With DFT-r2SCAN, we obtain for Cu₂La₂O₅ (Pbam) a mass density of 7.22 g/cm^3, an energy relative to competing phases of 13 meV/atom and a cohesive energy of the solid of 5.71 eV atom⁻¹.

Calculations on GaCaSiH (P3m1) with DFT-HSE06 yield a theoretical direct band gap of 1.82 eV.